Calculated properties

DFT-r2SCAN run on AlMg2CaSrLiN4 (space group C2/m) finished: volume = 12.8 Å³/atom
DFT-r2SCAN run on (110) PtFe3 surface (space group Pm-3n) finished: surface energy = 2.28 J/m2